Calculated properties

TiMoS4 [P2/m] was studied in DFT (LDA), where its DOS within ~0.2 eV of EF equals 0.526 states/eV per atom.